| Formula | Symmetry | Case | Theory | Result |
|---|---|---|---|---|
| CaBiO(PO4) | P-1 | (001) slab, top layer O, then Bi | DFT (r2SCAN) | Δz of surface O (positive away from the slab center) -0.08 Å |
| Sn0.879Si0.121Se2 | P-3m1 | random alloy | r2SCAN+rVV10 | mean atomic volume 25.8 A^3/atom |